Simulation summary

monoclinic W3MoSe4TeS3 (#6) | PBE+D3(BJ) | hole effective mass (harmonic mean over directions): 0.879 mₑ | energy of mixing ΔE_mix (reference states: W3MoSe4Te4 and W3MoSe4S4, both in space group Pm): 5.419 meV per atom
SnGe3S2Se6, sheet | HSE (remark: doubtful) | ionization potential: 6.16 eV